DFT results

formula	system	theory	remark	isotropic ¹¹B hyperfine coupling constant [MHz]	A_dip(¹¹B) (A∥ = A_iso + 2A_dip) [MHz]
h-BN	Si(B)-V(N) pair, at the measured lattice, charge +1, spin 1/2, about C2 symmetry, nucleus: B with 3 N at 1.42 to 1.45 Å, 2.48 Å from the atom with the most spin, mean of 2 alike	hybrid DFT (HSE06)	in a test radical the isotropic part was over 25% off the all-electron value	7.48	1.16